[r2SCAN] CuAuAl2Se4 (#121): field gradient Vzz (Au) = -5.51 ×10²¹ V/m², field gradient's asymmetry (Au) = 0.00
[r2SCAN] VMoPt2 (#123): field gradient Vzz (V) = 0.16 ×10²¹ V/m², quadrupole coupling size (V) = 0.197 MHz, highest NQR line (V) = 0.042 MHz, field gradient Vzz (Mo) = -0.80 ×10²¹ V/m²